Simulation summary

MgSnO2, two-dimensional crystal by MACE-MPA-0 (machine-learned potential) => E_f -1.9 eV per atom
AlGa5As6 [Cm, No. 8] by PBE+D3 => E_f -0.4 eV per atom
L12 ZnPt3 [Pm-3m, No. 221] by PBEsol => E_f -0.3 eV per atom
ScIn4BAs5N [P3m1, No. 156] by PBEsol => E_f 0.0 eV per atom
AlCoTa [Cmmm, No. 65] by MACE-MPA-0 (machine-learned potential) => E_f -0.2 eV per atom
Ag3Au [Cmmm, No. 65] by PET-MAD-S 1.6 (machine-learned potential) => E_f 0.0 eV per atom
PdPt2IrSi4 [Pm, No. 6] by PBE => E_f -0.7 eV per atom
LaBa3Si8 [Cmmm, No. 65] by SevenNet-l3i5 (machine-learned potential) => E_f -0.4 eV per atom